Calculated properties

Q: What does ωB97X-D3(BJ) give for the reactant adduct in the vapor-phase ligand-exchange step TiHF₃ + BH₃ → TiH₂F₂ + BH₂F (spin-zero state)?
A: The order of the additional hydrogen-boron bond between the two reacting species from Mayer analysis is 0.71 and the Hirshfeld group charge Q of the atoms originating from the first reactant is 0.10 e.